Simulation summary

1. AlCoLa (010) surface [C2/m], 4.4 Å slab: WC density of states within about 0.2 eV of the Fermi level 0.740 states/eV per atom
2. Ta2Co6B [Fm-3m], (111) surface, 16.9 Å film: r²SCAN density of states within about 0.2 eV of the Fermi level 0.459 states/eV per atom, spin polarisation near the Fermi level -48.33 %, largest spin moment on one atom 1.192 μB
3. CuRh5Fe4 [P4/mmm]: r²SCAN density of states within about 0.2 eV of the Fermi level 0.392 states/eV per atom, spin polarisation near the Fermi level -51.17 %, largest spin moment on one atom 3.484 μB
4. AlZr2Si2, film, in (100) orientation,, ~8 Å thick, indexed on the ordered crystal's axes: PBEsol density of states within about 0.2 eV of the Fermi level 0.566 states/eV per atom
5. AgAuYMg (110) surface [F-43m], 7.3 Å slab: PBEsol density of states within about 0.2 eV of the Fermi level 0.632 states/eV per atom
6. W4Ti3, film, in (0001) orientation,, approx. thickness: 13 Å, orientation: {111} (parent cubic basis), substitution: Ta for outermost W: MS-PBEl density of states within about 0.2 eV of the Fermi level 1.331 states/eV per atom
7. GaCuPdLa (11-20) surface [R3m], 8.7 Å slab: HSE12s density of states within about 0.2 eV of the Fermi level 0.592 states/eV per atom
8. C54 titanium disilicide (110) surface, 4.1 Å slab: PBEsol density of states within about 0.2 eV of the Fermi level 0.463 states/eV per atom
9. GaCuPdCa (11-20) surface [R3m], 17.1 Å slab: LDA density of states within about 0.2 eV of the Fermi level 0.487 states/eV per atom
10. Pt5Ti3 (110) surface [P4/mmm], 7.0 Å slab: r²SCAN (remark: doubtful) density of states within about 0.2 eV of the Fermi level 0.445 states/eV per atom
11. PtBa4P (001) surface [C2/c], 6.3 Å slab: HSE06 density of states within about 0.2 eV of the Fermi level 0.663 states/eV per atom
12. GaZn3Cu [Cmcm]: r²SCAN density of states within about 0.2 eV of the Fermi level 0.195 states/eV per atom
13. PtNb2, film, in (101) orientation,, about 12 Å thick, with tantalum in place of the outermost niobium: HSE12s density of states within about 0.2 eV of the Fermi level 0.850 states/eV per atom
14. GaV4GeC2 [P-6m2]: r²SCAN density of states within about 0.2 eV of the Fermi level 0.503 states/eV per atom
15. Ga2Ca4N (101) surface [I4_1/amd], 9.3 Å slab: r²SCAN density of states within about 0.2 eV of the Fermi level 0.369 states/eV per atom
16. VTi (001) surface [P4/nmm], 19.3 Å slab: PBEsol density of states within about 0.2 eV of the Fermi level 1.573 states/eV per atom